Calculated properties

## low-cristobalite SiO2(101) (single-silanol coverage: 4.9 nm⁻²), band of the Si-O stretch of OH bonded to Si (mixed with the bend of OH bonded to Si; motion of the slab's own bonds; the lower in wavenumber of 2 such; 2 modes per cell) at the reacting site after the step Ru(chd)(CO)3 → Ru(chd)(CO)2* + CO (chd = 1,3-cyclohexadiene), in-plane cell area of 1.6 nm²
DFT (PBEsol) results
remark: not checked against measurements; the product may have lower forms
absolute IR intensity A per cell (E-field perpendicular to the surface): 100 km/mol

## heavily zinc-doped SiGe (F-43m, 1.5×10²¹ dopant atoms/cm³ on 6.25% of the silicon sites), non-SOC calculation, ordered alloy host at its undoped r2SCAN lattice constants, periodic neutral impurity array
r2SCAN meta-GGA results
remark: not checked against measurements
Ec(L) − E_CBM in the undoped host: 0.421 eV
doping-induced shift of the L valley relative to the conduction band edge: 0.043 eV

## aluminium nitride (AlN), vacancy–Y complex (Va_N–Y_Al), charge -1, spin 1, about Cs symmetry, nucleus: Al with 4 N at 1.86 to 1.90 Å, 5.32 Å from the atom with the most spin, mean of 2 alike
r2SCAN on HSE06 geometries results
remark: the ground state is unsure
²⁷Al quadrupolar coupling constant: 2.24 MHz
Voronoi atomic spin population ρ: 0.012 electrons

## HfB2 in P6/mmm, Mn on B's site, rich limits set by the pure elements or spontaneous vacancies, ignoring other compounds
RPBE on r2SCAN geometries results
remark: not checked against measurements; may not be converged with the cell's size
heat of solution of bulk manganese at the Hf-rich limit: 3.35 eV
heat of solution of bulk manganese at the B-rich limit: 4.82 eV

## hydroxylated h-La2O3(0001) (10.0 OH nm⁻²), band of the O-H stretch of weakly hydrogen-bonded OH bonded to three La (the lower in wavenumber of 2 such; one mode per cell) at the reacting site before the step O-HfCl3* + H2O → O-HfCl2(OH)* + HCl (earlier: HfCl4 binds at O-H and loses Cl as HCl), in-plane cell area of 1.2 nm²
DFT (PBEsol) results
remark: one of several forms of this termination
average bond length for the stretching mode: 0.984 angstrom

## an O vacancy with added S near the interface of SiO2 on Si0.5Ge0.5(001) strained to Si, 0.3 Å into the Si0.5Ge0.5 from interface 1
r2SCAN meta-GGA results
remark: one site in one model; shallow levels aren't counted
charge state stable throughout the band gap of Si0.5Ge0.5: 0.00 e

## hafnium(III) nitride (HfN) in Fm-3m, Ca substitutional on Hf, chemical potentials bounded by the elemental phases or spontaneous vacancy formation, competing compounds not considered
PBEsol on r2SCAN geometries results
remark: not checked against measurements
heat of solution of bulk calcium at the Hf-rich limit: 0.28 eV
heat of solution of bulk calcium at the N-rich limit: -1.61 eV

## gaseous SiMe3(OEt), name: ethoxytrimethylsilane
G0W0@ωB97X-D3(BJ)//ωB97X-D3(BJ) results
remark: not checked against measurements
ionisation energy of occupied level 14, counted from the highest, degenerate levels grouped: 20.4 eV
ionisation energy of occupied level 15, counted from the highest, degenerate levels grouped: 22.1 eV
ionisation energy of occupied level 16, counted from the highest, degenerate levels grouped: 22.9 eV
ionisation energy of occupied level 17, counted from the highest, degenerate levels grouped: 24.1 eV
ionisation energy of occupied level 18, counted from the highest, degenerate levels grouped: 30.8 eV

## rhombohedral perovskite lanthanum aluminium oxide, N–F complex (N_O–F_O), q = 0
r2SCAN meta-GGA results
QTAIM charge of a single Al atom 3.1 Å away from the defect centre: 2.52 e
QTAIM charge of a single O atom 3.4 Å away from the defect centre: -1.56 e
average Bader charge of 2 La atoms 3.5 Å from the defect center: 2.10 e
QTAIM charge of a single La atom 3.6 Å away from the defect centre: 2.16 e
QTAIM charge of a single O atom 3.7 Å away from the defect centre: -1.56 e
QTAIM charge of a single O atom 3.9 Å away from the defect centre: -1.56 e

## yttrium-doped HfO2, antipolar orthorhombic phase (Pbca), 6.25% of cation sites doped, 1.56% of oxygen sites vacant as compensation, in-plane lattice fixed to the polar phase's (001) plane at -3% biaxial strain, most stable orientation of this phase, one Hf30Y2O63 special quasirandom structure
DFT (PBEsol) results
remark: not checked against measurements
energy referenced to the polar Pca21 film: -77.7 meV per formula unit

## amorphous In-Ga-Zn-O (In:Ga:Zn = 1:1:2), O atom (bonded to 1 Ga and 2 Zn; to 1 In, 1 Ga and 2 Zn without the defect; 2.75 Å from the defect) at an O vacancy (charge +2; the missing O was bonded to 1 In and 2 Zn; nearest metals Zn at 2.0 Å, Zn at 2.4 Å, In at 2.7 Å, Ga at 3.1 Å and Ga at 3.5 Å)
HSE06 on r2SCAN geometries results
remark: such values missed their lab check; a learned potential made the glass
C_Q(¹⁷O): 3.26 MHz

## free-standing HfO2 slab (parent phase: tetragonal P42/nmc, orientation: (001), cation layers: 2), Miller indices referred to a 3.6 × 3.6 × 5.2 Å cell, 2 H2O adsorbed per 25 Å² surface cell on each side
LDA on r2SCAN+rVV10 geometries results
remark: not checked against measurements; it may have no barrier to the lower form; sensitive to the arrangement of H; only metastable
unsigned vacuum potential jump ΔV_vac between opposite faces: 0.44 eV

## H-terminated Ge(100)-(2×1) (one H per dimer atom), Cl atom (in Cl3Si; bonded to Si; one of 3 alike) of the adsorbed product of the step Ge-H* + SiCl4 → Ge-SiCl3* + HCl, surface coverage 0.78 nm⁻²
r2SCAN+rVV10 results
remark: the product may have lower forms
d(Cl–Si): 2.06 angstrom
vertical offset Δz from the highest non-H atom of the pre-adsorption surface: 2.0 angstrom

## second transition state in the aqueous oxidation of the Si-Si bond of SiHF-Si on an edge of a ten-atom cage cut from silicon and capped with H, as on a (100) face (a cluster model of silicon) by peracetic acid with HF, 3 further explicit waters, etchant at 1 mol/L, its parts already together, multistep oxidation; at this point: Si-O forms, Si-Si breaks, O-O breaks and H transfer
ωB97M-V/SMD//B3LYP-D4 results
bond order (Wiberg) of the Si–Si linkage to the departing fragment: 0.72
IAO charge on the central Si atom: 0.88 e
intrinsic atomic orbital (IAO) charge of the departing silicon: 0.01 e

## a shorted capacitor of wurtzite Al0.67Sc0.33N (0001) between Pt(111) electrodes, 8 cation planes thick, ordered alloy with zigzag chains of the rarer cation, fcc Pt strained to fit the film, abrupt single-domain model, with 1 N removed and 1 O added for each outermost cation at its top interface, polarized toward the top interface
PBEsol with a finer k-mesh on r2SCAN+rVV10 geometries results
remark: the same calculation in HSE06 missed its lab check; a band edge is near the Fermi level in r2SCAN+rVV10, so carriers may spill into the film
electron SBH at the interface on the tail side of the polarization vector: 1.27 eV
electron barrier Φe at the interface with positive bound polarization charge: -0.21 eV
hole Schottky barrier height with polarization pointing away from the interface: 1.07 eV
hole barrier height for polarization directed toward the interface: 2.55 eV

## amorphous indium-zinc oxide (2:1 In:Zn), O atom (bonded to 2 In and 2 Zn; to 2 In and 1 Zn without the defect; 3.54 Å from the defect) at interstitial H (charge +1; as a hydroxyl; nearest metals Zn at 2.4 Å, In at 2.6 Å, In at 2.8 Å, In at 2.8 Å and In at 3.4 Å)
r2SCAN meta-GGA results
remark: not checked against measurements; a learned potential made the glass; includes a lasting rearrangement of the glass; without the cell's charged background, about 0.2 eV higher per unit of positive charge; with the core hole its sign may differ
ΔEB(O 1s, initial state) with respect to the pristine-film O average: -0.24 eV
initial-state oxygen 1s core-electron binding energy minus that of the same atom without the defect: 0.45 eV

## polar orthorhombic (Pca21) Hf0.5Zr0.5O2 with Er on 6.25% of the cation sites and compensating vacancies on 1.56% of the O sites, (001) film, εxx = εyy = 0%, single SQS cell (Hf15Zr15Er2O63), lowest unconstrained switching pathway found, 32 f.u. switched
r2SCAN meta-GGA results
remark: not checked against measurements; the path passes a structure below both polar states
polarisation switching barrier: 33.2 meV per formula unit

## wurtzite BeO in P63mc, Li on Be's site, charge -1, atom: O with 3 Be at 1.58 Å and 1 Li at 1.81 Å, 1.8 Å from the defect
HSE06 ΔSCF on r2SCAN geometries results
remark: such values missed their lab check
O 1s XPS chemical shift relative to the defect-free host: -1.50 eV

## elemental silicon (Si) in Fd-3m, interstitial Mn at the perfect screw dislocation, Burgers vector 1/2⟨110⟩, line along ⟨110⟩, core structure: glide set, reconstructed with a double period, one defect per 15.4 Å of line
r2SCAN meta-GGA results
remark: not checked against measurements
core-site defect level (+1/0) above bulk Ev: 0.51 eV
ε(+2/+1) − E_VBM in the bulk: 0.04 eV
ε(+1/0) − E_VBM in the bulk: 0.47 eV

## reaction Ta(NH2)(Cp)* → Ta(NH2)* + (Cp)* on N-terminated ε-TaN(10-11)
harmonic transition-state theory on RPBE//rev-vdW-DF2 results
remark: the saddle has no imaginary mode on a rigid slab; the surface itself rearranges
log10 of the rate constant of the forward reaction in s⁻¹ at 200 °C: -10.9
log10 of the rate constant of the forward reaction in s⁻¹ at 300 °C: -6.7
log10 of the rate constant of the forward reaction in s⁻¹ at 400 °C: -3.7
300 °C reverse rate constant per site at unit coverages, log10(k/s⁻¹): 3.5

## amorphous gallium-zinc oxide (1:1 Ga:Zn), O atom (bonded to 2 Ga and 1 Zn; 3.44 Å from the defect) at an O vacancy with one H 3.9 Å away (charge -1; as H on metal; the missing O was bonded to 3 Ga; the metals nearest to the vacant site are Ga at 1.3 Å, Ga at 1.5 Å, Zn at 1.8 Å, Zn at 3.2 Å and Zn at 3.3 Å)
HSE06 on r2SCAN geometries results
remark: such values missed their lab check; a learned potential made the glass; metals trap two of the electrons
C_Q(¹⁷O): 4.09 MHz

## clean W(110), ordered monolayer of the thiol C6HF5S (R-SH → RS* + ½ H2, R = pentafluorophenyl), packing density 3.54 molecules/nm², 2 per supercell
BEEF-vdW on rev-vdW-DF2 geometries results
remark: this kind of calculation missed its lab check; such changes were mostly too negative; a packing with broken molecules is lower, so the layer may not last
work function difference (coated minus uncoated): 0.14 eV

## clean Ir(111), recoil ejection of Ir from the surface, kick polar angle 25° measured from the outward normal, azimuth drawn at random among open directions, outermost Ir having 9 Ir–Ir bonds to the surface, cell of 0.76 nm² at 0 K
r2SCAN molecular dynamics results
remark: this method missed its lab check on differences between elements' cohesive energies
recoil energy at the ejection threshold: 11.9 eV
threshold recoil energy / frozen-atom removal energy: 1.33

## amorphous indium-zinc oxide (1:1 In:Zn), O atom (bonded to 4 In; 2.74 Å from the defect) at interstitial H (charge -1; as H on metal; nearest metals In at 1.9 Å, Zn at 2.0 Å, In at 2.2 Å, In at 3.0 Å and In at 3.4 Å)
r2SCAN meta-GGA results
remark: not checked against measurements; a learned potential made the glass; usually not the lowest form at this charge; includes a lasting rearrangement of the glass; without the cell's charged background, about 0.2 eV higher per unit of positive charge; with the core hole its sign may differ
ΔEB(O 1s, initial state) with respect to the pristine-film O average: 0.12 eV
initial-state oxygen 1s core-electron binding energy minus that of the same atom without the defect: 0.05 eV